Simulation summary

When V_O in amorphous In-Ga-Zn-O (In:Ga:Zn = 2:3:1 at. ratio) (174-atom sample no. 2) is calculated with HISS + transition-state theory with r2SCAN prefactors (remark: a learned potential made the glass; not checked against measurements; the highest saddle's energy is only estimated; corrected for the glass's own relaxation), the log₁₀ D_eff (cm² s⁻¹) at 100 °C, accounting for trapping in charge state 0, with the Fermi level at the conduction-band minimum is -31.8, the log₁₀ D_eff (cm² s⁻¹) at 200 °C, accounting for trapping in charge state 0, with the Fermi level at the conduction-band minimum is -25.3, the log₁₀ D_eff (cm² s⁻¹) at 300 °C, accounting for trapping in charge state 0, with the Fermi level at the conduction-band minimum is -21.1 and the log₁₀ D_eff (cm² s⁻¹) at 400 °C, accounting for trapping in charge state 0, with the Fermi level at the conduction-band minimum is -18.1.
We ran HSE06 + transition-state theory with r2SCAN prefactors on H interstitial defect in amorphous InGaZnO4, cooling rate = 3 K/ps (mean over samples) (remark: a learned potential made the glass; the activation energy is too high, to judge by measurements) and found that its log₁₀ D_eff (cm² s⁻¹) at 100 °C, accounting for trapping in charge state -1, with the Fermi level at the conduction-band minimum is -17.9, its log₁₀ D_eff (cm² s⁻¹) at 200 °C, accounting for trapping in charge state -1, with the Fermi level at the conduction-band minimum is -14.4, its log₁₀ D_eff (cm² s⁻¹) at 300 °C, accounting for trapping in charge state -1, with the Fermi level at the conduction-band minimum is -12.1 and its log₁₀ D_eff (cm² s⁻¹) at 400 °C, accounting for trapping in charge state -1, with the Fermi level at the conduction-band minimum is -10.5.
We ran HISS + transition-state theory with r2SCAN prefactors on interstitial H in amorphous In-Ga-Zn oxide (In:Ga:Zn = 2:1:3) (162-atom sample no. 7) (remark: a learned potential made the glass; the activation energy is too high, to judge by measurements; the highest saddle's energy is only estimated) and found that its log₁₀ D_eff (cm² s⁻¹) at 100 °C, accounting for trapping in charge state -1, with the Fermi level at the conduction-band minimum is -20.9, its log₁₀ D_eff (cm² s⁻¹) at 200 °C, accounting for trapping in charge state -1, with the Fermi level at the conduction-band minimum is -16.7, its log₁₀ D_eff (cm² s⁻¹) at 300 °C, accounting for trapping in charge state -1, with the Fermi level at the conduction-band minimum is -14.0 and its log₁₀ D_eff (cm² s⁻¹) at 400 °C, accounting for trapping in charge state -1, with the Fermi level at the conduction-band minimum is -12.0.
When V_O in amorphous In-Ga-Zn-O (In:Ga:Zn = 1:3:6 at. ratio) (154-atom sample no. 5) is calculated with HSE06 + transition-state theory with r2SCAN prefactors (remark: a learned potential made the glass; not checked against measurements), the log10 D (cm²/s) at 100 °C, q = +2 is -22.8, the log10 D (cm²/s) at 200 °C, q = +2 is -18.2, the log10 D (cm²/s) at 300 °C, q = +2 is -15.2 and the log10 D (cm²/s) at 400 °C, q = +2 is -13.1.
When interstitial H in amorphous In2O3 (180-atom sample no. 2) is calculated with HSE06 (relaxed in HSE06) + transition-state theory with r2SCAN prefactors (remark: a learned potential made the glass; the activation energy is too high, to judge by measurements), the log10 D (cm²/s) at 100 °C, q = +1 is -17.8, the log10 D (cm²/s) at 200 °C, q = +1 is -14.3, the log10 D (cm²/s) at 300 °C, q = +1 is -12.2 and the log10 D (cm²/s) at 400 °C, q = +1 is -10.6.
When interstitial H in non-crystalline In-Ga oxide of metal ratio In:Ga = 1:5 (180-atom sample no. 4) is calculated with HISS + transition-state theory with r2SCAN prefactors (remark: a learned potential made the glass; the activation energy is too high, to judge by measurements), the log10 D (cm²/s) at 100 °C, q = +1 is -20.4, the log10 D (cm²/s) at 200 °C, q = +1 is -16.3, the log10 D (cm²/s) at 300 °C, q = +1 is -13.6 and the log10 D (cm²/s) at 400 °C, q = +1 is -11.8.
When interstitial H in non-crystalline Ga2O3 (180-atom sample no. 7) is calculated with HSE06 (relaxed in HSE06) + transition-state theory with r2SCAN prefactors (remark: a learned potential made the glass; the activation energy is too high, to judge by measurements), the log10 D (cm²/s) at 100 °C, q = +1 is -17.7, the log10 D (cm²/s) at 200 °C, q = +1 is -14.4, the log10 D (cm²/s) at 300 °C, q = +1 is -12.2 and the log10 D (cm²/s) at 400 °C, q = +1 is -10.7.
We ran HSE06 + transition-state theory with r2SCAN prefactors on V_O in amorphous In-Ga-Zn-O (In:Ga:Zn = 3:1:2 at. ratio) (168-atom sample no. 3) (remark: a learned potential made the glass; not checked against measurements; corrected for the glass's own relaxation) and found that its log10 D (cm²/s) at 100 °C, q = +2 is -20.4, its log10 D (cm²/s) at 200 °C, q = +2 is -16.3, its log10 D (cm²/s) at 300 °C, q = +2 is -13.7 and its log10 D (cm²/s) at 400 °C, q = +2 is -11.8.
We ran r2SCAN + transition-state theory on interstitial H in amorphous In-Ga-Zn oxide (In:Ga:Zn = 1:3:2) (168-atom sample no. 2) (remark: a learned potential made the glass; the activation energy is too high, to judge by measurements) and found that its log10 D (cm²/s) at 100 °C, q = +1 is -18.5, its log10 D (cm²/s) at 200 °C, q = +1 is -14.8, its log10 D (cm²/s) at 300 °C, q = +1 is -12.4 and its log10 D (cm²/s) at 400 °C, q = +1 is -10.7.
When V_O in amorphous In-Ga-Zn-O (In:Ga:Zn = 1:2:1 at. ratio) (171-atom sample no. 2) is calculated with HISS + transition-state theory with r2SCAN prefactors (remark: a learned potential made the glass; not checked against measurements; corrected for the glass's own relaxation), the log₁₀ D_eff (cm² s⁻¹) at 100 °C, accounting for trapping in charge state 0, with the Fermi level at the conduction-band minimum is -22.1, the log₁₀ D_eff (cm² s⁻¹) at 200 °C, accounting for trapping in charge state 0, with the Fermi level at the conduction-band minimum is -17.8, the log₁₀ D_eff (cm² s⁻¹) at 300 °C, accounting for trapping in charge state 0, with the Fermi level at the conduction-band minimum is -15.0 and the log₁₀ D_eff (cm² s⁻¹) at 400 °C, accounting for trapping in charge state 0, with the Fermi level at the conduction-band minimum is -13.1.
We ran HISS + transition-state theory with r2SCAN prefactors on interstitial H in a non-crystalline In-Ga-Zn mixed oxide (In:Ga:Zn = 5:1:6 by moles of metal) (mean over samples) (remark: a learned potential made the glass; the activation energy is too high, to judge by measurements) and found that its log₁₀ D_eff (cm² s⁻¹) at 100 °C, accounting for trapping in charge state -1, with the Fermi level at the conduction-band minimum is -16.8, its log₁₀ D_eff (cm² s⁻¹) at 200 °C, accounting for trapping in charge state -1, with the Fermi level at the conduction-band minimum is -13.5, its log₁₀ D_eff (cm² s⁻¹) at 300 °C, accounting for trapping in charge state -1, with the Fermi level at the conduction-band minimum is -11.4 and its log₁₀ D_eff (cm² s⁻¹) at 400 °C, accounting for trapping in charge state -1, with the Fermi level at the conduction-band minimum is -9.9.
We ran HISS + transition-state theory with r2SCAN prefactors on an O vacancy in amorphous In-Zn oxide (In:Zn = 2:1) (mean over samples) (remark: a learned potential made the glass; not checked against measurements) and found that its log10 D (cm²/s) at 100 °C, q = +2 is -17.8, its log10 D (cm²/s) at 200 °C, q = +2 is -14.2, its log10 D (cm²/s) at 300 °C, q = +2 is -11.9 and its log10 D (cm²/s) at 400 °C, q = +2 is -10.2.